## TlMoF6 [No. 12]
r2SCAN+U results
shortest Mo–F bond length: 1.88 angstrom
shortest Tl–F bond length: 2.91 angstrom